Calculated properties

Si (elemental silicon), substitutional tin dopant adjacent to carbon in an interstitial position, charge +1, spin 1/2, about Cs symmetry, nucleus: Si with 4 Si at 2.33 to 2.36 Å, 3.39 Å from the atom with the most spin, mean of 2 alike / HSE06 hybrid DFT (remark: sensitive to the k-mesh) / spin density integrated over the atom's Voronoi cell: 0.038 electrons / spin-up minus spin-down s occupation in the atom's PAW sphere: 0.003 electrons / p contribution to the site's PAW-sphere spin magnetisation: 0.016 electrons / d-projected spin magnetization within the atom's PAW sphere: 0.001 electrons
4H-carborundum, carbon self-interstitial adjacent to oxygen in an interstitial position, 4H polytype, charge -1, spin 1/2, about Cs symmetry, nucleus: C with 4 Si at 1.83 to 1.94 Å, 3.13 Å from the atom with the most spin, mean of 2 alike / r2SCAN on HSE06 geometries / spin density integrated over the atom's Voronoi cell: 0.024 electrons
low quartz (silicon(IV) oxide), hydrogen in an interstitial position adjacent to an oxygen self-interstitial, charge 0, spin 1/2, about C1 symmetry, nucleus: Si with 5 O at 1.63 to 1.95 Å, 1.95 Å from the atom with the most spin / PBEsol on HSE06 geometries / spin density integrated over the atom's Voronoi cell: -0.007 electrons
hafnon (hafnium(IV) silicate), hafnium–oxygen divacancy, charge -3, spin 1/2, about Cs symmetry, nucleus: Hf with 7 O at 1.97 to 2.28 Å, 3.11 Å from the atom with the most spin / DD-PBE0 on HSE06 geometries / spin density integrated over the atom's Voronoi cell: 0.042 electrons
monoclinic HfO2 [P21/c], C on O's site, charge +3, spin 1/2, on the O site with 3 Hf at a mean 2.08 Å, about C1 symmetry, nucleus: Hf with 6 O at 2.02 to 2.28 Å and 1 C at 2.45 Å, 2.45 Å from the atom with the most spin / DD-PBE0 on HSE06 geometries / spin density integrated over the atom's Voronoi cell: 0.051 electrons
beta-trisilicon tetranitride, substitutional iron impurity at the silicon site, charge -2, spin 2, about Cs symmetry, nucleus: Fe with 4 N at 1.95 to 1.97 Å, part of the defect and with the most spin / DD-PBE0 on HSE06 geometries / spin density integrated over the atom's Voronoi cell: 3.575 electrons
α-Al2O3 [R-3c], Si on Al's site next to interstitial H, charge +1, spin 1/2, about C1 symmetry, nucleus: Si with 6 O at 1.76 to 1.88 Å, part of the defect, 3.61 Å from the atom with the most spin / PBEsol on HSE06 geometries (remark: this charge is never the stable one) / spin density integrated over the atom's Voronoi cell: 0.004 electrons